First-principles data

fully quasi-harmonic phonons in HSE06 (with r²SCAN's k-mesh correction) run on cubic B6Mg4O12S in I-43m, No. 217 finished: mean linear thermal expansion at 300 K in the full quasi-harmonic approximation by HSE06 = 2.7 10⁻⁶/K
fully quasi-harmonic phonons in HSE06 (with r²SCAN's k-mesh correction) run on rhombohedral AlF6Ga in R-3, No. 148 finished: mean linear thermal expansion at 300 K in the full quasi-harmonic approximation by HSE06 = 22.4 10⁻⁶/K
fully quasi-harmonic phonons in HSE06 (with r²SCAN's k-mesh correction) run on orthorhombic LiN3Ti2 in Immm, No. 71 finished: mean linear thermal expansion at 300 K in the full quasi-harmonic approximation by HSE06 = 14.1 10⁻⁶/K
fully quasi-harmonic phonons in HSE06 (with r²SCAN's k-mesh correction) run on monoclinic Al2Ca2Dy2NiO11Sr2 in C2/m, No. 12 finished: mean linear thermal expansion at 300 K in the full quasi-harmonic approximation by HSE06 = 12.7 10⁻⁶/K
fully quasi-harmonic phonons in HSE06 (with r²SCAN's k-mesh correction) run on rhombohedral GaN4PSi in R-3, No. 148 finished: mean linear thermal expansion at 300 K in the full quasi-harmonic approximation by HSE06 = 1.4 10⁻⁶/K
fully quasi-harmonic phonons in HSE06 (with r²SCAN's k-mesh correction) run on AlNbO3 in Pmn21 finished: mean linear thermal expansion at 300 K in the full quasi-harmonic approximation by HSE06 = 2.7 10⁻⁶/K